Calculated properties

GGA-PBEsol predicts that monoclinic ordered Ga0.75Al0.25Sb (Cm) (+1.2% (001) biaxial strain) has a cell length a of 14.54 angstrom, a b-axis lattice constant of 4.387 angstrom, a cell parameter along the c axis of 7.447 angstrom, a ρ of 5.145 g/cm³, a mean nearest-neighbor separation of 2.658 angstrom and a minimum distance from Sb to its nearest neighbors of 2.651 angstrom.
MACE-MPA-0 (machine-learned potential) predicts that InGa2AlO6 (Cm) has a Voigt–Reuss–Hill shear modulus of 61.23 GPa, a Young's modulus (Voigt–Reuss–Hill average) of 160.6 GPa, a ν_VRH of 0.312, a longitudinal sound speed in the polycrystalline material of 6.429 km/s, a transverse acoustic velocity vT in polycrystalline form of 3.362 km/s and a Debye temperature from elastic constants of 495.2 K.
PET-OMat-S (machine-learned potential) predicts that Ti5C2N3 (I4/mmm) has an elastic stiffness coefficient c44 of 172.6 GPa.
GGA-PBEsol predicts that Cd2ZnS2Se (Imm2) (-1.2% uniaxial strain along [010]) has a lowest optical-branch frequency at the BZ center (negative for an imaginary mode) of 52.69 cm^-1.
LDA predicts that hexagonal In2MgGeO6 (P-6m2) (at a pressure of 6 GPa) has a change in cell volume of -3.205 %.
PBE+rVV10L gives an isolated sheet of ordered TiCl1.5Br1.5 (in-plane strain: +2%, biaxial) a maximum local spin moment of 0.836 Bohr magnetons.
PW91 gives orthorhombic Ta3CN2 (Pmm2) (under uniaxial strain of -2.4% in the [100] direction) a calculated VBM–CBM gap of 0.00 eV.
rev-vdW-DF2 predicts that orthorhombic MoNb3Se8 (Pmm2) (remark: doubtful) has a N(E) within ~0.4 eV of EF of 0.632 states/eV per atom.